Simulation summary

With DD-r²SCAN, we obtain for the Hf vacancy (VHf) in baddeleyite-type HfO₂ (net spin moment: 1 μB for charge -3, 0 μB for charge -4) (remark: one charge is never the lowest (negative U); such values missed their lab check) a vertical emission energy if radiative (electron capture at charge -3) of 2.47 eV and a vertical photoionization energy (electron release from charge -4) of 5.59 eV.